Simulation summary

formula  symmetry  functional  result
orthorhombic CmNiAl2  Cmcm  r2SCAN  density ρ 8.23 g cm⁻³; formation energy with respect to competing phases -15 meV atom⁻¹; cohesive energy 4.49 eV/atom; N(EF) 0.45 per eV per atom
LaZnSi  I41md  r2SCAN  atomic volume 22.4 Å³/atom
tetragonal VBaNa2Se4  P-421c  r2SCAN  density ρ 4.29 g cm⁻³; formation energy with respect to competing phases 20 meV atom⁻¹; cohesive energy 3.78 eV/atom; N(EF) 0.13 per eV per atom
orthorhombic NiCaO3  Pnma  r2SCAN  magnetic moment per atom 0.00 μ_B/atom
trigonal PbBa2Cl6  P31c  r2SCAN+rVV10  magnetic moment per atom 0.00 μ_B/atom
triclinic NH4PBr4  P-1  r2SCAN+D4  magnetic moment per atom 0.00 μ_B/atom
orthorhombic VLaO3  Imma  r2SCAN  density ρ 6.58 g cm⁻³; cohesive energy 6.71 eV/atom
orthorhombic AuGdBaSe3  Cmcm  PBE  maximum local magnetic moment 6.88 μB; net magnetization 0.00 T; energy change from FM to the most stable non-FM ordering -3 meV per magnetic atom